Ga at the Al position (Ga_Al) in hexagonal Rh₃Al (P6₃/mmc, No. 194) (1 in 6) was studied in DFT (r2SCAN), where its substitution energy equals 0.75 eV. Fe substituting for Ni in Co3Ni2Si10 (P-1) (1 in 4) was studied in DFT (r2SCAN), where its substitution energy equals 1.00 eV. Ag at the Ti position (Ag_Ti) in hexagonal ordered Hf₀.₅Ti₀.₅B₂ (P6/mmm, No. 191) (1 in 4) was studied in LAK (remark: doubtful: it includes the strain energy of another functional's geometry), where its substitution energy equals 6.72 eV. Within DFT-PBEsol, I at the Se position (I_Se) in rock salt lead selenide (Fm3̄m, No. 225) (1 in 16) (remark: doubtful) is found to have a substitution energy of 0.01 eV. Within DFT-PBEsol, Co substituting for Ni in FeNiB2 (Amm2) (1 in 6) (remark: doubtful: it includes the strain energy of another functional's geometry) is found to have a substitution energy of -0.30 eV. Within DFT-PBE, Sn substituting for Al in ScAlAs2 (R-3m) (1 in 7) is found to have a substitution energy of 1.00 eV. Within PET-OMat-S (machine-learned potential), Cd substituting for In in In (I4/mmm) (1 in 27) is found to have a substitution energy of 0.03 eV. Within DFT-PBE, La at the Zr position (La_Zr) in hexagonal ZrSiC₂ (P6₃mc, No. 186) (1 in 8) (remark: doubtful: it includes the strain energy of another functional's geometry) is found to have a substitution energy of 2.85 eV. Hf at the Ti position (Hf_Ti) in trigonal TiNi₃As₄ (P3̄m1, No. 164) (1 in 4) was studied in PET-OMat-S (machine-learned potential), where its substitution energy equals -0.01 eV. Br substituting for Te in PtTe (R-3m) (under +1% of biaxial strain in the (0001) plane, 1 in 14) was studied in PET-OMat-S (machine-learned potential), where its substitution energy equals 0.28 eV. Within DFT (LDA), Ba at the K position (Ba_K) in buetschliite (K₂CaC₂O₆) (1 in 8) is found to have a substitution energy of 0.49 eV. Within DFT-PBE, Ta at the Ti position (Ta_Ti) in trigonal TiPtSe₄ (P3̄m1, No. 164) (1 in 4) (remark: doubtful: it includes the strain energy of another functional's geometry) is found to have a substitution energy of 0.96 eV. Within r2SCAN+D3(BJ), Sn substituting for Ge in antifluorite Mg2Ge (Fm-3m) (1 in 16) (remark: doubtful: it includes the strain energy of another functional's geometry) is found to have a substitution energy of 0.50 eV. Ge substituting for Ga in monoclinic InGaO3 (C2/m) (1 in 6) was studied in DFT-PBE, where its substitution energy equals 1.26 eV. Within DFT-PBEsol, Mn substituting for Li in LiPdAl2 (Fm-3m) (1 in 8) (remark: doubtful) is found to have a substitution energy of 0.53 eV. Br substituting for S (8-fold site) in KCu4S3 (P4/mmm) (1 in 12) was studied in SevenNet-l3i5 (machine-learned potential), where its substitution energy equals -0.27 eV.